{"formula": "baddeleyite-type HfO2", "case": "Hg(Hf), charge -3, spin 1/2, about C1 symmetry, nucleus: Hf with 7 O at 2.06 to 2.21 Å, 3.89 Å from the atom with the most spin", "xc": "HSE06", "remark": "this charge is never the stable one; the isotropic part lacks core polarization", "isotropic ¹⁷⁷Hf hyperfine coupling a [MHz]": 6.60, "axial ¹⁷⁷Hf hyperfine coupling b (A∥ = a + 2b) [MHz]": 0.67}